According to r²SCAN ΔSCF on HSE06 geometries, a Hf atom (bonded to 6 O at 2.05 to 2.27 Å and 1 F at 2.12 Å; bonded to the added F; 1.5 Å into the amorphous HfO2 from the interface) at an O vacancy with added F (charge +1; 0.1 Å into the amorphous Al2O3 from the interface) in a stack of amorphous HfO2 on amorphous Al2O3 (remark: atoms' shifts narrowly missed their lab check; one small model of the interface; includes a wider rearrangement of the stack; atoms move off their sites; the frozen core made Hf's shifts 21% too large in test molecules) has a core-level Hf 4f binding-energy shift (relative to the same atom without the defect) of 0.38 eV.
At the PBEsol ΔSCF on r²SCAN geometries level, the complex formed by a nitrogen-on-oxygen substitution and a phosphorus-on-silicon substitution (NO–PSi) in zircon-type hafnium silicate (charge -2, atom: Hf with 7 O at 2.03 to 2.45 Å and 1 N at 2.14 Å, 2.1 Å from the defect) (remark: such values missed their lab check, which had only other elements; the frozen core may make Hf's shifts 10 to 20% too large) shows a core-level Hf 4f binding-energy shift (relative to the perfect crystal) of -1.44 eV.
At the r²SCAN ΔSCF on HSE06 geometries level, a Hf atom (bonded to 6 O at 2.00 to 2.25 Å; 2.6 Å from the defect's centre; 0.1 Å into the amorphous HfO2 from the interface) at an O vacancy (charge +2; 2.0 Å into the amorphous HfO2 from the interface) in a stack of amorphous HfO2 on amorphous InGa3Zn2O8 (remark: atoms' shifts narrowly missed their lab check; one small model of the interface; the frozen core made Hf's shifts 21% too large in test molecules) shows a core-level Hf 4f binding-energy shift (relative to the same atom without the defect) of 0.74 eV.
At the HSE06 ΔSCF level, a Hf atom (bonded to 6 O at 2.01 to 2.23 Å; 2.3 Å from the defect's centre; 0.4 Å into the amorphous HfO2 from the interface) at an O vacancy (charge 0; 0.9 Å into the amorphous InGaZnO4 from the interface) in a stack of a-HfO2/a-InGaZnO4 stack (remark: atoms' shifts narrowly missed their lab check; one small model of the interface; the frozen core made Hf's shifts 21% too large in test molecules) shows a core-level Hf 4f binding-energy shift (relative to the mean line inside the amorphous HfO2 without the defect) of -0.17 eV.